Calculated properties

Al3P2As (P3m1, no. 156)
functional: r²SCAN
calculated energy gap: 1.7 eV

Ge4SiC (P3m1)
functional: GGA-PBE
near-Fermi-level density of states (DOS, window half-width ≈ 0.4 eV): 0.115 states/eV per atom

CSi3 (P3m1, no. 156)
functional: GGA-PBEsol
unit-cell parameter a: 3.360 Å
unit cell dimension c: 5.926 Å
volumetric mass density: 2.759 g/cm^3
mean nearest-neighbour distance: 2.021 Å
shortest nearest-neighbor distance: 1.914 Å

ZnSb2 (Pa-3, no. 205), (001) facet, film 9.8 angstroms in thickness
functional: optB88-vdW
near-Fermi-level density of states (DOS, window half-width ≈ 0.2 eV): 0.336 states/eV per atom

ZrMgLi2O4 (I-4m2, no. 119), (100) facet, film 10.5 angstroms in thickness
functional: GGA-PBEsol
electron affinity χ: 2.2 eV

3R-silver indium oxide
functional: r²SCAN+rVV10
C44: 7.77 GPa
Voigt-Reuss-Hill Poisson ratio ν_VRH: 0.394

AlGaInAs3 (Cm, no. 8)
functional: PET-OMat-S (machine-learned potential)
average volume per atom: 25 Å^3/atom

SnGe (P-3m1, no. 164), (10-10) facet, film thickness: 11.1 Å, termination: H
functional: PET-MAD-S 1.6 (machine-learned potential)
γ (relative to bulk and molecular H2): 0.285 J/m^2

PdNiGeSi (Pmc21), (010) surface, 17.7 Å film
functional: GGA-PBEsol
near-Fermi-level density of states (DOS, window half-width ≈ 0.2 eV): 0.405 states/eV per atom

SnSSe (C2/m, no. 12)
functional: GGA-PBEsol
calculated minimum direct band gap: 0.942 eV

NiCoIrSi6 (I4mm, no. 107), (100) facet, film 3.8 angstroms in thickness
functional: GGA-PBEsol
calculated energy gap: 0.0 eV

InAlO2 (P63/mmc), Pt substituting for In, 1 in 8
functional: GGA-PBE
calculated maximum gap around the Fermi energy: 0.212 eV
calculated energy of the lowest unoccupied state relative to the highest occupied state: 0.000 eV

rock salt lead monoselenide (Fm-3m, no. 225), (001) facet, film 6.2 angstroms in thickness
functional: GGA-PBE
electron affinity χ: 3.3 eV
expt.: PbSe (Fm-3m): electron affinity = 4.2 eV

zinc blende ZnO
functional: GGA-PBEsol
ΔHf: -1.5 eV/atom
expt.: ZnO (P63mc): formation enthalpy = -348.28 kJ/mol (298.15 K)

CaF2 (Pnma), (010) surface, 3.6 Å film
functional: SevenNet-0+D3(BJ) (machine-learned potential)
surface energy: 0.6 J/m^2
expt.: CaF2 (Fm-3m): surface energy = 0.45 J/m² (298 K)

full-Heusler AlMn2V, (110) facet, film 8.1 angstroms in thickness
functional: GGA-PBEsol
remark: doubtful
near-Fermi-level density of states (DOS, window half-width ≈ 0.2 eV): 0.901 states/eV per atom
spin polarisation near the Fermi level: -35.14 %
largest atomic spin magnetic moment: 2.319 μ_B